DFT results

## Cu7 Nb6 (No. 166)
DFT-r2SCAN results
ρ<sub>calc</sub>: 8.892 g/cc
average nearest-neighbour interatomic distance: 2.548 Å
lattice constant a: 4.940 Å
c lattice constant: 26.57 Å
mean radius of the first coordination shell around the copper site: 2.662 Å

## Rh2 Si2 U1 (No. 139)
rVV10 results
electronic density of states near the Fermi level (within about 0.4 eV): 1.127 states/eV per atom
largest single-site spin moment (m<sub>max</sub>): 1.935 μB
experiment: ordered moment 2 μB (ThCr2Si2 type, for U)

## Co3 Ir1 (No. 221)
r2SCAN+rVV10 results
total magnetic moment per atom: 1.7 μ_B/atom

## Ge1 Mn4 Si1 W2 (No. 123)
DFT-HSE06 results
calculated E<sub>gap</sub>: 0.0 eV